DFT results

Formula & Symmetry & Method & Remark & Result \\
\hline
CoMnO2 & R-3m, No. 166 & PBE+U & - & net moment 0.50 μB/atom \\
Mg3GeO4 & Cm & DFT (LDA) & doubtful: it includes the strain energy of another functional's geometry & energy of formation -2.26 eV/atom \\